{"compound": "In5Al3Sb8", "space_group": "Cm", "system": "neutral missing In atom (v_In) (site 4 of 5), simulation box of 48 atoms", "method": "r2SCAN meta-GGA", "avg. 1NN radial relaxation around the defect (+ outward, − inward) [Å]": -0.428, "maximum change in position of a host atom [Å]": 0.442}
{"compound": "Y2Cu3GaGe4", "space_group": "P-4m2", "system": "neutral Y-on-Ge antisite defect (Y_Ge) (site 2 of 3), simulation box of 30 atoms", "method": "r2SCAN meta-GGA", "avg. 1NN radial relaxation around the defect (+ outward, − inward) [Å]": 0.197, "maximum change in position of a host atom [Å]": 0.199}
{"compound": "In7AlAs8", "space_group": "R3m", "system": "neutral missing In atom (v_In) (site 5 of 7), simulation box of 48 atoms", "method": "r2SCAN meta-GGA", "avg. 1NN radial relaxation around the defect (+ outward, − inward) [Å]": -0.321, "maximum change in position of a host atom [Å]": 0.398}
{"compound": "Al6P2As3Sb", "space_group": "Pmm2", "system": "neutral missing As atom (v_As) (site 2 of 3), simulation box of 24 atoms", "method": "r2SCAN meta-GGA", "avg. 1NN radial relaxation around the defect (+ outward, − inward) [Å]": -0.239, "maximum change in position of a host atom [Å]": 0.342}
{"compound": "YCu3Al2", "space_group": "P6/mmm", "system": "neutral missing Al atom (v_Al), simulation box of 54 atoms", "method": "r2SCAN meta-GGA", "avg. 1NN radial relaxation around the defect (+ outward, − inward) [Å]": -0.039, "maximum change in position of a host atom [Å]": 0.270}
{"compound": "Ta2MoAlN2", "space_group": "P21/m", "system": "neutral Al-on-Ta antisite defect (Al_Ta) (site 2 of 2), simulation box of 24 atoms", "method": "r2SCAN meta-GGA", "avg. 1NN radial relaxation around the defect (+ outward, − inward) [Å]": -0.062, "maximum change in position of a host atom [Å]": 0.117}
{"compound": "CaCrF6", "space_group": "R-3", "system": "neutral missing F atom (v_F), simulation box of 32 atoms", "method": "r2SCAN meta-GGA", "avg. 1NN radial relaxation around the defect (+ outward, − inward) [Å]": 0.029, "maximum change in position of a host atom [Å]": 0.481}
{"compound": "In6AlSb7", "space_group": "I-4m2", "system": "neutral missing Sb atom (v_Sb) (site 2 of 4), simulation box of 28 atoms", "method": "r2SCAN meta-GGA", "avg. 1NN radial relaxation around the defect (+ outward, − inward) [Å]": -0.238, "maximum change in position of a host atom [Å]": 1.138}